{"compound": "WS2", "system": "Te substituting for S in a sheet, 1 in 24", "method": "DFT-r2SCAN", "remark": "doubtful", "conduction band minimum below the vacuum level [eV]": 3.85}
{"compound": "MoWCSi", "space_group": "P31m", "method": "SCAN", "calculated band-gap energy [eV]": 0.00}
{"compound": "monoclinic GaAl5Sb6", "space_group": "#6", "system": "neutral Al-on-Sb antisite (AlSb) (site 6 of 6), supercell size: 24 atoms", "method": "DFT-PBEsol", "average displacement of first-nearest-neighbor atoms away from the defect site [angstrom]": -0.053, "displacement d_max of the most displaced host atom [angstrom]": 0.071}
{"compound": "NaCl-type LiH(110)", "system": "9.9 Å thick film", "method": "DFT-PBE", "γ_surf [J/m²]": 0.81}
{"compound": "orthorhombic TaMo(100)", "space_group": "#65", "system": "11.2 Å thick film", "method": "DFT-PBEsol", "work function φ [eV]": 3.99}
{"compound": "BaTaS3", "space_group": "P63/mmc", "method": "DFT-PBEsol", "ΔE_f [eV atom⁻¹]": -1.55}
{"compound": "orthorhombic Hg2GeO4", "space_group": "#70", "system": "2D sheet, layer number N = 1", "method": "PBE+D3", "ionization energy [eV]": 6.84}
{"compound": "monoclinic BiSb3Se3Te3", "space_group": "#8", "system": "2D sheet, layer number N = 1", "method": "PBE0@PBE", "conduction band minimum below the vacuum level [eV]": 4.14}
{"compound": "trigonal Ge7C", "space_group": "#156", "method": "DFT-PBEsol", "density of states N(E) averaged over approximately E_F ± 0.4 eV [states/eV per atom]": 0.141}
{"compound": "trigonal In3GaSe4", "space_group": "#156", "system": "neutral Ga-on-Se antisite (GaSe) (site 2 of 4), supercell size: 32 atoms", "method": "rev-vdW-DF2", "remark": "doubtful: the moment doesn't fit the electron count, so bands are partly filled on this k-mesh", "total spin moment m_s of the cell [μ_B]": 0.556, "largest on-site spin moment [μ_B]": 0.081}
{"compound": "PdNiSi", "space_group": "Cm", "method": "DFT-PBEsol", "cell parameter a [angstrom]": 6.304, "b [angstrom]": 11.21, "length of lattice vector c [angstrom]": 3.188}
{"compound": "wurtzite GaAs(11-20)", "space_group": "#186", "system": "4.0 Å thick film", "measured": "GaAs (phase not stated): ionisation energy = 5.47 eV (photothreshold)", "method": "HSE06@PBE", "ionization energy [eV]": 5.87}